Calculated properties

ZrNiP2 in P4/nmm, no. 129 (at the r2SCAN equilibrium geometry) was studied in PBEsol, where its G/A (ballistic) across (001) equals 0.206 ×10¹⁵ S/m², its G/A (ballistic) across (100) equals 0.455 ×10¹⁵ S/m², its G/A (ballistic) across (110) equals 0.427 ×10¹⁵ S/m², its G/A (ballistic) across (101) equals 0.430 ×10¹⁵ S/m² and its G/A (ballistic) across (111) equals 0.415 ×10¹⁵ S/m².
CaPdIn4 in Cmcm (r2SCAN structure, axes a < c < b) was studied in PBEsol, where its G/A (ballistic) across (001) equals 0.453 ×10¹⁵ S/m², its G/A (ballistic) across (100) equals 0.530 ×10¹⁵ S/m², its G/A (ballistic) across (010) equals 0.401 ×10¹⁵ S/m², its G/A (ballistic) across (110) equals 0.527 ×10¹⁵ S/m², its G/A (ballistic) across (101) equals 0.507 ×10¹⁵ S/m² and its G/A (ballistic) across (011) equals 0.460 ×10¹⁵ S/m².
Within r2SCAN, SrCu2As2 in I4/mmm, no. 139 (at the r2SCAN equilibrium geometry) is found to have a G/A (ballistic) across (001) of 0.339 ×10¹⁵ S/m², a G/A (ballistic) across (100) of 0.412 ×10¹⁵ S/m², a G/A (ballistic) across (110) of 0.412 ×10¹⁵ S/m², a G/A (ballistic) across (101) of 0.399 ×10¹⁵ S/m² and a G/A (ballistic) across (111) of 0.409 ×10¹⁵ S/m².
CaPtSb in Pnma, no. 62 (structure optimized with r2SCAN, axes chosen so that c > a > b) was studied in PBEsol, where its G/A (ballistic) across (111) equals 0.435 ×10¹⁵ S/m².
Within PBEsol, CaCu5-type SrCu5 (at the r2SCAN equilibrium geometry) is found to have a G/A (ballistic) across (0001) of 0.843 ×10¹⁵ S/m², a G/A (ballistic) across (10-10) of 0.582 ×10¹⁵ S/m², a G/A (ballistic) across (11-20) of 0.608 ×10¹⁵ S/m² and a G/A (ballistic) across (10-11) of 0.802 ×10¹⁵ S/m².
scandium digermanide in Cmcm, no. 63 was studied in r2SCAN (remark: not checked against measurements), where its G/A (ballistic) across (001) equals 0.708 ×10¹⁵ S/m², its G/A (ballistic) across (100) equals 0.593 ×10¹⁵ S/m², its G/A (ballistic) across (010) equals 0.439 ×10¹⁵ S/m², its G/A (ballistic) across (110) equals 0.587 ×10¹⁵ S/m², its G/A (ballistic) across (101) equals 0.631 ×10¹⁵ S/m² and its G/A (ballistic) across (011) equals 0.703 ×10¹⁵ S/m².
orthorhombic dimolybdenum carbide (r2SCAN-optimized geometry with lattice parameters a < c < b) was studied in r2SCAN, where its G/A (ballistic) across (111) equals 0.726 ×10¹⁵ S/m².
Within PBEsol, K3Au5Tl in Imma, no. 74 (r2SCAN-optimized geometry with lattice parameters a < c < b) is found to have a G/A (ballistic) across (111) of 0.206 ×10¹⁵ S/m².
D022 titanium trialuminide in I4/mmm, no. 139 (D0₂₂ phase) was studied in r2SCAN (remark: not checked against measurements), where its G/A (ballistic) across (001) equals 0.498 ×10¹⁵ S/m², its G/A (ballistic) across (100) equals 0.551 ×10¹⁵ S/m², its G/A (ballistic) across (110) equals 0.494 ×10¹⁵ S/m², its G/A (ballistic) across (101) equals 0.546 ×10¹⁵ S/m², its G/A (ballistic) across (111) equals 0.505 ×10¹⁵ S/m² and its average Sharvin conductance per unit area over all plane orientations equals 0.524 ×10¹⁵ S/m².
Within HSE06, zirconium diarsenide in Pnma, no. 62 (structure optimized with r2SCAN, axes chosen so that c > a > b) is found to have a G/A (ballistic) across (111) of 0.0944 ×10¹⁵ S/m².
Within HSE06, rocksalt scandium phosphide in Fm-3m, no. 225 (at the r2SCAN equilibrium geometry) is found to have a G/A (ballistic) across (001) of 0.119 ×10¹⁵ S/m², a G/A (ballistic) across (110) of 0.122 ×10¹⁵ S/m² and a G/A (ballistic) across (111) of 0.124 ×10¹⁵ S/m².
LuTl3 in Pm-3m (r2SCAN structure) was studied in r²SCAN with spin–orbit coupling, where its G/A (ballistic) across (001) equals 0.608 ×10¹⁵ S/m², its G/A (ballistic) across (110) equals 0.613 ×10¹⁵ S/m² and its G/A (ballistic) across (111) equals 0.599 ×10¹⁵ S/m².